First-principles data

Crystal & Space group & Case & Functional & Calculated lowest direct band-gap energy E$_{dir}$ [eV] \\
\hline
CsCu2BiCl6 & R-3 & - & DD-RSH-CAM & 5.730 \\
K$_2$PtS$_2$ & Immm & +1% biaxial strain in the (010) plane & M06 & 4.103 \\